Simulation summary

PbNbBF<sub>10</sub> in P1, No. 1 was studied in r²SCAN+rVV10, where its lowest optical phonon frequency ω<sub>opt</sub>(Γ) equals 60 cm-1 and its highest Γ-point phonon frequency including LO–TO splitting equals 1187 cm-1.
V<sub>2</sub>ThO<sub>7</sub> in P6<sub>3</sub>/mmc, No. 194 was studied in DFT (r2SCAN), where its lowest optical phonon frequency ω<sub>opt</sub>(Γ) equals 19 cm-1 and its ω<sub>max</sub>(Γ) without LO-TO splitting equals 1007 cm-1.
LiGeP in P6<sub>3</sub>mc, No. 186 was studied in r²SCAN+rVV10, where its lowest optical phonon frequency ω<sub>opt</sub>(Γ) equals 54 cm-1 and its highest Γ-point phonon frequency including LO–TO splitting equals 380 cm-1.
Within r²SCAN+rVV10, Si<sub>3</sub>O<sub>7</sub>H<sub>2</sub> in C2, No. 5 is found to have a lowest optical phonon frequency ω<sub>opt</sub>(Γ) of 50 cm-1 and a highest Γ-point phonon frequency including LO–TO splitting of 3390 cm-1.